Simulation summary

r²SCAN+rVV10 predicts that GeAs₂O₇ in P1 has a shear modulus of 42 GPa and a Young's modulus of 106 GPa.